DFT results

At the ωB97X-D3(BJ) level, the transition state of the gas-phase ligand exchange Cu(acac)2 + SiCl4 → Cu(acac)Cl + SiCl3OC(CH3)(CHC(CH3)(O)) (doublet path, step 2 of 2; acac: acetylacetonate) shows a Cu-O distance (bond that the reaction breaks) of 2.04 Å, a Cu-O Mayer bond order (bond that the reaction breaks) of 0.46, a Si-Cl distance (bond that the reaction breaks) of 2.67 Å, a Si-Cl Mayer bond order (bond that the reaction breaks) of 0.41, a Cu-Cl distance (bond that the reaction forms) of 2.24 Å and a Cu-Cl Mayer bond order (bond that the reaction forms) of 0.75. At the ωB97X-D3(BJ) level, the reactant complex of the gas-phase protolysis Cu(hfac)(vtms) + H2O2 → Cu(vtms)(OOH) + Hhfac (singlet; Hhfac: hexafluoroacetylacetone (enol), hfac: hexafluoroacetylacetonate, vtms: vinyltrimethylsilane, SiC5H12) shows a Cu-O distance (bond that the reaction breaks) of 1.99 Å, a Cu-O Mayer bond order (bond that the reaction breaks) of 0.74, a H-O distance (bond that the reaction breaks) of 0.98 Å, a H-O Mayer bond order (bond that the reaction breaks) of 0.95, a Cu-O distance (bond that the reaction forms) of 2.54 Å and a Cu-O Mayer bond order (bond that the reaction forms) of 0.11.